DFT results

wurtzite AlN with Sr on 25% of the cation sites and Zr on 25% of the cation sites, stress-free, one quasi-random Al24Sr12Zr12N48 cell; r²SCAN+rVV10; mean net Bader charge of Al 2.47 e; mean net Bader charge of Sr 1.43 e; mean net Bader charge of Zr 2.23 e; mean net Bader charge of N -2.15 e
wurtzite AlN doped with 16.7% B on the cation sites, with the dopants aligned in continuous columns along the c axis, Al40B8N48 supercell, cell shape and volume relaxed to zero stress; r²SCAN+rVV10; mean net Bader charge of Al 2.50 e; mean net Bader charge of B 2.21 e; mean net Bader charge of N -2.45 e
layered hexagonal (held flat) AlN with Li on 4.17% of the cation sites and Ti on 8.33% of the cation sites, stress-free, one quasi-random Al42Ti4Li2N48 cell; r²SCAN+rVV10; mean net Bader charge of Al 2.53 e; mean net Bader charge of Ti 2.06 e; mean net Bader charge of Li 0.88 e; mean net Bader charge of N -2.42 e
AlN, layered hexagonal, buckling suppressed by constraint, cation-site dopants Zn (33.3%) and V (16.7%), cell and ions relaxed to zero stress, single Al24Zn16V8N48 SQS cell; r²SCAN+rVV10; mean net Bader charge of Al 2.52 e; mean net Bader charge of V 2.00 e; mean net Bader charge of Zn 1.16 e; mean net Bader charge of N -1.98 e
Zn/Mo co-substituted wurtzite AlN with cation-site fractions of 37.5% Zn and 12.5% Mo, cell and ions relaxed to zero stress, single Al24Zn18Mo6N48 SQS cell; r²SCAN+rVV10 (remark: only r2SCAN+rVV10 found the lowest electronic state; an electronic state is unsure); mean net Bader charge of Al 2.50 e; mean net Bader charge of Zn 1.11 e; mean net Bader charge of Mo 2.20 e; mean net Bader charge of N -1.94 e
wz-Al0.67Sc0.33N containing substitutional C and O at anion-site fractions of 2.08% and 2.08%, respectively, cell and ions relaxed to zero stress, single Al32Sc16CN46O SQS cell; r²SCAN+rVV10; mean net Bader charge of Al 2.49 e; mean net Bader charge of Sc 1.88 e; mean net Bader charge of N -2.29 e; mean net Bader charge of O -1.64 e; mean net Bader charge of C -2.84 e
B1-phase AlN with Ca occupying 25% and V occupying 12.5% of cation sites, cell and ions relaxed to zero stress, single Al30Ca12V6N48 SQS cell; r²SCAN+rVV10; mean net Bader charge of Al 2.50 e; mean net Bader charge of V 1.97 e; mean net Bader charge of Ca 1.42 e; mean net Bader charge of N -2.16 e
AlN, layered hexagonal, buckling suppressed by constraint, cation-site dopants B (16.7%) and Y (16.7%), cell and ions relaxed to zero stress, single Al32B8Y8N48 SQS cell; r²SCAN+rVV10; mean net Bader charge of Al 2.50 e; mean net Bader charge of B 2.21 e; mean net Bader charge of Y 1.99 e; mean net Bader charge of N -2.37 e
anion-substituted WZ AlN ([P] = 8.33% of anions), Al48P4N44 supercell, cell shape and volume relaxed to zero stress; r²SCAN+rVV10; mean net Bader charge of Al 2.48 e; mean net Bader charge of N -2.49 e; mean net Bader charge of P -2.37 e
wurtzite-structure AlN with 6.25% cation-site occupancy by hafnium and 2.08% charge-compensating metal-site vacancies, (0001) film, -3% biaxial strain, one Al44Hf3N48 SQS; r²SCAN+rVV10; mean net Bader charge of Al 2.50 e; mean net Bader charge of Hf 2.32 e; mean net Bader charge of N -2.44 e
polar orthorhombic (Pca21) ZrO2 with Al on 6.25% of the cation sites and Ta on 6.25% of the cation sites, stress-free, one quasi-random Zr28Al2Ta2O64 cell; r²SCAN+rVV10; mean net Bader charge of Al 2.60 e; mean net Bader charge of Zr 2.69 e; mean net Bader charge of Ta 3.04 e; mean net Bader charge of O -1.35 e
polar orthorhombic (Pca21) HfO2 with Al on 6.25% of the cation sites and F on 3.12% of the anion sites, cell and ions relaxed to zero stress, single Hf30Al2O62F2 SQS cell; r²SCAN+rVV10; mean net Bader charge of Al 2.60 e; mean net Bader charge of Hf 2.73 e; mean net Bader charge of O -1.38 e; mean net Bader charge of F -0.85 e
lutetium-doped zinc blende Al0.75Sc0.25N, 4.17 at.% on the cation sublattice, cell and ions relaxed to zero stress, single Al34Sc12Lu2N48 SQS cell; r²SCAN+rVV10; mean net Bader charge of Al 2.48 e; mean net Bader charge of Sc 1.86 e; mean net Bader charge of Lu 1.90 e; mean net Bader charge of N -2.30 e
wurtzite-type Al0.75Sc0.25N with lutetium substituted on 12.5% of the cation sites, cell and ions relaxed to zero stress, single Al30Sc12Lu6N48 SQS cell; r²SCAN+rVV10; mean net Bader charge of Al 2.49 e; mean net Bader charge of Lu 1.93 e; mean net Bader charge of Sc 1.88 e; mean net Bader charge of N -2.27 e
rock salt AlN with Ca on 16.7% of the cation sites and Si on 16.7% of the cation sites, stress-free, one quasi-random Al32Ca8Si8N48 cell; r²SCAN+rVV10; mean net Bader charge of Al 2.51 e; mean net Bader charge of Si 3.11 e; mean net Bader charge of Ca 1.42 e; mean net Bader charge of N -2.43 e
Ga/Lu co-substituted wurtzite AlN with cation-site fractions of 8.33% Ga and 8.33% Lu, cell and ions relaxed to zero stress, single Al40Ga4Lu4N48 SQS cell; r²SCAN+rVV10; mean net Bader charge of Al 2.50 e; mean net Bader charge of Ga 1.64 e; mean net Bader charge of Lu 1.91 e; mean net Bader charge of N -2.38 e
wurtzite-type AlN with indium substituted on 16.7% of the cation sites, (0001) film, 0% biaxial strain, one Al40In8N48 SQS; r²SCAN+rVV10; mean net Bader charge of Al 2.50 e; mean net Bader charge of In 1.55 e; mean net Bader charge of N -2.34 e
monoclinic (P21/c) HfO2 with Al on 12.5% of the cation sites and compensating vacancies on 3.12% of the O sites, stress-free, one quasi-random Hf28Al4O62 cell; r²SCAN+rVV10; mean net Bader charge of Al 2.59 e; mean net Bader charge of Hf 2.71 e; mean net Bader charge of O -1.39 e
Zn/Hf co-substituted wurtzite AlN with cation-site fractions of 8.33% Zn and 8.33% Hf, (0001) film, +2% biaxial strain, one Al40Zn4Hf4N48 SQS; r²SCAN+rVV10; mean net Bader charge of Al 2.50 e; mean net Bader charge of Zn 1.09 e; mean net Bader charge of Hf 2.34 e; mean net Bader charge of N -2.37 e
Al-doped polar orthorhombic Hf0.5Zr0.5O2 (Pca2₁) with Al on 6.25% of cation sites and charge-compensating vacancies on 1.56% of O sites, (111) film, -2% biaxial strain, one Hf15Zr15Al2O63 SQS; r²SCAN+rVV10 (remark: the polar phase is strongly distorted); mean net Bader charge of Al 2.59 e; mean net Bader charge of Hf 2.73 e; mean net Bader charge of Zr 2.69 e; mean net Bader charge of O -1.37 e
Sr/Zr co-substituted wurtzite AlN with cation-site fractions of 8.33% Sr and 8.33% Zr, cell and ions relaxed to zero stress, single Al40Sr4Zr4N48 SQS cell; r²SCAN+rVV10; mean net Bader charge of Al 2.49 e; mean net Bader charge of Sr 1.42 e; mean net Bader charge of Zr 2.30 e; mean net Bader charge of N -2.38 e
Mg/Ta co-substituted wurtzite AlN with cation-site fractions of 16.7% Mg and 8.33% Ta, (0001) film, -1% biaxial strain, one Al36Mg8Ta4N48 SQS; r²SCAN+rVV10; mean net Bader charge of Al 2.50 e; mean net Bader charge of Mg 1.69 e; mean net Bader charge of Ta 2.50 e; mean net Bader charge of N -2.36 e
layered hexagonal AlN (layers constrained to be planar) co-doped with 2.08% Mg on the cation sublattice and 2.08% O on the anion sublattice, cell and ions relaxed to zero stress, single Al47MgN47O SQS cell; r²SCAN+rVV10; mean net Bader charge of Al 2.53 e; mean net Bader charge of Mg 1.71 e; mean net Bader charge of N -2.53 e; mean net Bader charge of O -1.79 e
zb-AlN:Ca,Si with Ca on 25% and Si on 25% of cation sites, cell and ions relaxed to zero stress, single Al24Ca12Si12N48 SQS cell; r²SCAN+rVV10; mean net Bader charge of Al 2.48 e; mean net Bader charge of Si 3.10 e; mean net Bader charge of Ca 1.42 e; mean net Bader charge of N -2.37 e